Computed values

Compound; Method; Result
Si diffusion via Si⁰-C-O (C on the Si⁺ site) in SiO2/Si(110) interface model G (entry 55, d(Si-Si) = 2.34 Å, ∠Si-O-Si = 150°) at strain ε = +1.0%; PET-MAD (a learned potential); "defect formation energy relative to the atom in c-Si 2.74 eV; energy difference for the hop (final minus initial) -2.40 eV"
Σ13(320) grain boundary in copper with interstitial carbon at site 1, interstitial oxygen at site 3 and another carbon atom replacing the host atom at the roomy site; r2SCAN (our DFT code, on a learned potential's structure, cutoff ev: 520, mesh ang: 30, transmission mesh ang: 130); specific grain boundary resistance 1.701 fΩ m²
B for Si in the film (site 4, with 3 Ti, 2 Ge and 2 Si as neighbours) at a contact of amorphous Ti0.50(Si,Ge)0.50 on Si0.5Ge0.5, sample 4; r2SCAN (VASP, relaxed, k points: 4); "segregation energy with respect to a bulk site -0.45 eV; electron SBH shift -0.037 eV; volume increase due to the dopant -2.73 Å³"
O on the Au(111)-supported Pt monolayer with an interlayer of Ag; HSE06 (our DFT code, free layers: 2, layers: 4); "E_ads(O) at 1/4 ML -1.51 eV; differential O chemisorption energy (1/4 → 1/2 ML) -0.76 eV; ΔWF at 1/4 ML coverage 0.05 eV"
(10-15) GB in Ru (configuration 2) with interstitial O at site 3; LDA (VASP, on a learned potential's structure); average segregation energy per defect -2.43 eV
Σ11(113) boundary of iridium with B solute in interstice 1; r2SCAN (our DFT code, on a learned potential's structure); specific grain boundary resistance 0.422 fΩ m²
O* on Mo_ML/W(110) after O2 exposure (3 L, T = 300 K); r2SCAN (VASP); "incremental adsorption energy per atom for the last O atoms -4.48 eV; average adsorption energy E_ads per oxygen adatom -4.37 eV"
a Σ9(114) grain boundary in Ir with P in hole 1 and H in hole 3; LDA (Quantum ESPRESSO, on a learned potential's structure); "average segregation energy per defect -1.28 eV; γGB 0.63 J/m²"
single Se atom moving along the O–Si⁴⁺–O linkage around site 21 (θ(Si–O–Si) = 150°, 141°) at the model B Si(001)–SiO2 interface; HSE06 (VASP, on relaxed structures, force limit: 0.015, spin orbit: False); energy barrier for the hop 0.42 eV
O/Sc(0001) at +3% strain; RPA (GPAW, cutoff ev: 380, k points: 12); "E_ads(O) at 1/4 ML -6.67 eV; differential O chemisorption energy (1/4 → 1/2 ML) -6.67 eV"
O/Re/Re/Ag(111) at -2% strain; the mean of r2SCAN and BEEF-vdW; "E_ads(O) at 1/4 ML -3.70 eV; surface–subsurface layer swap energy with adsorbed O 0.00 eV/atom"
interfacial Si hop via Si⁰-Si²⁺-O in Si(110)/SiO2 (model D, entry #25, 2.35 Å Si-Si bond, 134° Si-O-Si angle); r2SCAN (CP2K, on a learned potential's structure, mesh: 4); defect formation energy relative to the atom in c-Si 2.49 eV
O* on Pt_ML/Ru(0001) after O2 exposure (1 L, T = 700 K); kinetic Monte Carlo on the mean of r2SCAN and BEEF-vdW; O_ads coverage 0.00 ML
substitutional arsenic impurity at the a-Ti0.50(Si,Ge)0.50-on-Si0.5Ge0.5 contact (sample 6, atomic plane 3, Si site 1, first shell of 2 Ge and 2 Si); r2SCAN meta-GGA; "volume increase due to the dopant 1.71 Å³; energy left over after taking out the dopant atom 0.0017 eV; magnitude of the residual volume change after removing the dopant 0.18 Å³"
O adsorbed on monolayer Mo on Re(0001); HSE06 (our DFT code, free layers: 2, k points: 12, layers: 4); "E_ads(O) at 1/4 ML -4.59 eV; ΔWF at 1/4 ML coverage -0.23 eV"
P in a void of the film (site 2, with 3 Zr and 3 Si as neighbours) at a contact of amorphous Zr0.50Si0.50 on Si, sample 2; HSE06+SOC; "segregation energy with respect to a bulk site -1.64 eV; electron SBH shift 0.180 eV"